Simulation summary

At the GGA-PBEsol level, cubic InCuBaH6(110) in F-43m, cubic (10.8 Å thick) shows an extent of the slab's atomic coordinates along the surface normal of 10.30 angstrom and a minimum atomic pair distance r_min of 1.557 angstrom.
According to GGA-PBE, hexagonal GdH3O3(0001) in P6_3/m, hexagonal (3.6 Å thick) has an extent of the slab's atomic coordinates along the surface normal of 4.134 angstrom and a minimum atomic pair distance r_min of 0.968 angstrom.
At the GGA-PBEsol level, hcp copper(0001) in P6_3/mmc, hexagonal (8.3 Å thick) shows an extent of the slab's atomic coordinates along the surface normal of 6.148 angstrom and a minimum atomic pair distance r_min of 2.509 angstrom.
According to GGA-PBE, monoclinic Cu3InO2(100) in P2, monoclinic (9.1 Å thick) (remark: doubtful) has an extent of the slab's atomic coordinates along the surface normal of 7.573 angstrom.
At the GGA-PBEsol level, a (010)-oriented surface of orthorhombic AlH3 (aluminium hydride) in Pnnm, orthorhombic (3.7 Å thick) shows an extent of the slab's atomic coordinates along the surface normal of 2.406 angstrom and a minimum atomic pair distance r_min of 1.596 angstrom.
According to GGA-PBEsol, a (100)-oriented surface of orthorhombic ZrCoH3 (zirconium cobalt trihydride) in Cmcm, orthorhombic (3.5 Å thick) has an extent of the slab's atomic coordinates along the surface normal of 2.211 angstrom and a minimum atomic pair distance r_min of 1.620 angstrom.
According to GGA-PBE, epsilon-titanium(II) hydride(101) in I4/mmm, tetragonal (12.7 Å thick) has an extent of the slab's atomic coordinates along the surface normal of 11.91 angstrom and a minimum atomic pair distance r_min of 1.885 angstrom.
According to r²SCAN, monoclinic caustic soda(010) (6.7 Å thick) has an extent of the slab's atomic coordinates along the surface normal of 5.875 angstrom and a minimum atomic pair distance r_min of 0.961 angstrom.
According to GGA-PBEsol, diaspore-type HGaO2(010) (6.0 Å thick) has an extent of the slab's atomic coordinates along the surface normal of 5.015 angstrom and a minimum atomic pair distance r_min of 1.038 angstrom.
At the GGA-PBEsol level, the (100) surface of CsKH2F4 in I422 (8.9 Å film) shows an extent of the slab's atomic coordinates along the surface normal of 7.032 angstrom.
According to LDA, a (11-20)-oriented surface of rhombohedral NaFeO2 (sodium ferrite) in R-3m, rhombohedral (7.1 Å thick) has an extent of the slab's atomic coordinates along the surface normal of 6.288 angstrom.
At the GGA-PBEsol level, alpha-cristobalite silicon(IV) oxide(100) in P4_12_12, tetragonal (10.1 Å thick) (remark: doubtful) shows an extent of the slab's atomic coordinates along the surface normal of 9.544 angstrom.